| compound | space group | case | functional | result |
|---|---|---|---|---|
| BaGeV2O8 | P-3 | at 600 K | r2SCAN meta-GGA | median free path of the heat carriers 1.4 nm; median phonon group velocity (heat-carrying modes) 2.4 km s⁻¹; median phonon scattering time for heat-carrying modes 0.75 ps |
| rhombohedral silver scandium zirconium sulfide Ag3Sc3ZrS8 | R-3m | - | r²SCAN+SOC | undoped a-axis Seebeck coefficient at 900 K 102 μV K⁻¹; intrinsic Seebeck coefficient along the c axis at 900 K 732 μV K⁻¹ |